DFT results

Compound	Symmetry	Case	Method	Remark	Result	experimental value
NiIr3Si2	I-42d, #122	-	vdW-DF-cx	doubtful: it includes the strain energy of another functional's geometry	total-energy difference E − E(ordered P-4m2) -0.511 meV atom⁻¹	-
C3H3BrN2O3	P21/m, #11	-	HSE06+D3	-	computed band gap 4.31 eV	-
ordered Mg3Sn0.5Si0.5O	P4/mmm, #123	-	SevenNet-l3i5 (machine-learned potential)	-	bulk modulus 82 GPa	-
Sn4CdTe5	I4/mmm, #139	-	TPSS	doubtful: it includes the strain energy of another functional's geometry	enthalpy of formation -0.31 eV atom⁻¹	-
Sc2ZnSe4	R3m, #160	-	rev-vdW-DF2	-	enthalpy of formation -1.26 eV atom⁻¹	-
K4Li2AlGaP4	I222	at 8 GPa	HSE06	doubtful	CBM effective mass 0.60 m₀	-
GaMnCo2	P4/mmm, #123	P4/mmm order with 67% unlike pairs	PET-OMat-S (machine-learned potential)	-	bulk modulus 179 GPa	-
MoGe2	P6222, #180	-1.5% biaxial strain in the (0001) plane	r²SCAN0	-	computed band gap 1.17 eV	unstrained MoGe2 (phase not stated): band gap = 0 eV (metallic, no gap)
Al2MoTi3	P-3m1, #164	-	EAM (force field)	-	V/N 17.7 Å³/atom	-
InAu2Ag	Cmc21, #36	-	PBEsol	-	density of states within about 0.2 eV of the Fermi energy 0.296 states/eV per atom	-
BaCu2Sn2	P4/nmm	-	PET-OMat-S (machine-learned potential)	without LO-TO splitting	ω_max(Γ) 156 cm^-1	-
BiAlCa2O6	R3, #146	-	PBEsol	-	enthalpy of formation -2.38 eV atom⁻¹	-
MoTaSnS6	P3m1, #156	at 4.5 GPa	r²SCAN+rVV10	-	unit-cell parameter a 3.391 angstrom; unit cell dimension c 16.69 angstrom; mass density 5.876 g/cm3; mean nearest-neighbour distance 2.464 angstrom; shortest S–neighbor distance in the first coordination shell 2.433 angstrom; distance from sulfur to the furthest atom in its first coordination sphere 2.494 angstrom	-
TiTa2VN4	P3m1, #156	-	r²SCAN	-	V/N 10.0 Å³/atom	-
AgTeS2	Pmn21, #31	+2% biaxial strain in the (010) plane	r²SCAN+SOC	doubtful: the average over energy may be far from the value at the Fermi level itself, and can even change the other way	density of states within about 0.2 eV of the Fermi energy 0.182 states/eV per atom	-
MgNi2Ga	Fm-3m	-	PBEsol	-	second-order elastic constant C44 94.66 GPa; Poisson's ratio (Hill) 0.357	-